r²SCAN+rVV10 gives the reaction O-H* + TiCp(NMe2)3 → O-Ti(C5H5)(NMe2)2* + HNMe2 (first ligand exchange) on α-cristobalite SiO2(101) with 4.9 single silanols per nm² (1.63 nm² cell) an energy of the slab's highest occupied state with respect to vacuum prior to reaction of -8.31 eV, a lowest unoccupied energy level of the starting slab with respect to vacuum of -1.60 eV, an ε_HOMO of the product slab relative to the vacuum level after removal of any volatile product of -5.16 eV and a slab LUMO energy relative to vacuum after the reaction step (any gaseous product removed) of -2.12 eV.